First-principles data

formula  space group  system  theory  remark  formation energy from the elements [eV per atom]  experiment
CdHg2Te3 (cadmium mercury telluride)  No. 156  -  PET-OMAD-S (machine-learned potential)  -  -0.2  -
Al2In2PAs2Sb  Cmmm  -  DFT-PBEsol  -  0.0  -
SnPtS4 (tin platinum sulfide)  No. 12  -  MS2  doubtful: it includes the strain energy of another functional's geometry  -0.4  -
BiSbTe3  P2/m  sheet, 1 layer  MACE-MPA-0 (machine-learned potential)  doubtful: it includes the strain energy of another functional's geometry  -0.2  -
MoW3S8 (molybdenum tungsten sulfide)  -  nanosheet  DFT-PBE  doubtful: it includes the strain energy of another functional's geometry  -0.8  -
Zr2Br7Cl  No. 1  -  DFT (LDA)  -  -1.9  -
cesium hexaiodoplatinate(IV) (Cs2PtI6)  No. 225  -  PET-MAD-S 1.6 (machine-learned potential)  -  -1.1  -
SiSn  No. 194  -  PET-OMat-S (machine-learned potential)  doubtful: it relaxed to a cell whose proportions differ from the given one's by over 8%  0.4  -
In4Ga2P3Sb3  No. 8  -  MACE-MPA-0 (machine-learned potential)  -  -0.2  -
Sn2SiGeO8  No. 71  -  WC  doubtful: it includes the strain energy of another functional's geometry  -1.9  -
Pb2LaNbS6 (lead lanthanum niobium sulfide)  No. 25  -  MACE-MPA-0 (machine-learned potential)  -  -0.9  -
rocksalt tantalum(IV) carbide  No. 225  -  DFT-PBEsol  doubtful: it includes the strain energy of another functional's geometry  -0.7  formation enthalpy = -143.6 kJ/mol (298 K)
Pb2HfTiO6 (lead hafnium titanium oxide)  No. 160  -  DFT-PBE  -  -2.4  -
PbSiGe2  Cm  -  PET-OMAD-S (machine-learned potential)  -  0.2  -
titanium orthosilicate (TiSiO4)  No. 3  -  DFT-PBE  -  -2.8  -
Cs3HBr2  No. 187  -  PBE+D3  doubtful: it includes the strain energy of another functional's geometry  -1.6  -